rev-vdW-DF2 run on Mo((CH3)3CN)2Cl2 adsorbed on Mo(110) precovered with 6.8 N per nm², slab area 1.75 × 10⁻¹⁴ cm² per cell (remark: the surface itself rearranges; the layer rearranges into a higher form than its reference, and a lower one may exist; it may split as it lands) finished: max. Mo-Cl bond length (adsorbate) = 2.85 Å